Simulation summary

Crystal & Case & Functional & Remark & Reaction energy (each species adsorbed separately) [eV] \\
\hline
CH3CH2OH* → CH3CH2O* + H* step on the (0001) facet of Ru precovered with 0.6 p-cymene per nm² & 1.59 nm² cell, cymene: p-cymene & optB88-vdW//rev-vdW-DF2 & not checked against measurements & -0.65 \\